First-principles data

r2SCAN predicts that hexagonal Sc₂CuAl₃ (space group P6₃/mmc) has a second-order elastic constant C11 of 206 GPa, a second-order elastic constant C12 of 53.5 GPa, a second-order elastic constant C13 of 42.2 GPa, a second-order elastic constant C33 of 214 GPa and a second-order elastic constant C44 of 69.1 GPa. r2SCAN gives orthorhombic BaCu₃In₂ (space group Cmcm) a formation energy per atom of -0.2 eV/atom. r2SCAN gives hexagonal Mg₃RhAu₂In₃ (space group P-62m) a shear modulus of elasticity of 29.7 GPa, a Young's modulus of 79.6 GPa, a Poisson's ratio (μ) of 0.34, a mass density of 8.73 g/cm³, an incompressibility K of 76.4 GPa and a universal anisotropy index A^U of 1.1. r2SCAN gives Ca6Pt5Au (space group Immm) a formation energy per atom of -0.9 eV/atom. r2SCAN gives tetragonal Mo₂AlB₂ (space group P4/mbm) an ε′(633 nm) of 18 and an imaginary part of the dielectric constant at a wavelength of 633 nm of 16. r²SCAN+rVV10 predicts that monoclinic C₁₃H₂₁NO₃ (space group P2₁) has a second-order elastic constant C44 of 6.3 GPa, a second-order elastic constant C55 of 5.0 GPa, a second-order elastic constant C66 of 7.3 GPa, a second-order elastic constant C15 of 0.2 GPa, a second-order elastic constant C25 of 3.2 GPa and a second-order elastic constant C35 of -1.0 GPa. r2SCAN gives the 119Sn Mössbauer effect in tetragonal Y₅Au₂Sn (space group I4/mcm) a Sn IS vs. CaSnO₃ or SnO₂ of 1.70 mm/s, an electric quadrupole splitting at the tin nucleus of 0.42 mm/s, a principal EFG component Vzz at the Sn site of -5.03 ×10²¹ V/m² and a Sn-site field-gradient asymmetry parameter of 0.00. r²SCAN+rVV10 predicts that monoclinic La₆P₂TeS₃ (space group C2/m) has a reflectance at 450 nm of 24 %, a reflectance at 550 nm of 16 %, a reflectance at 633 nm of 7 % and a reflectance at 650 nm of 7 %.